{"compound": "Cr₂Fe₃Ge₂", "space_group": "R3m, no. 160", "method": "DFT-r2SCAN", "number of 4p electrons per germanium atom in filled states": 3.2, "centroid of the occupied Ge 4p PDOS (EF = 0) [eV]": -4.14}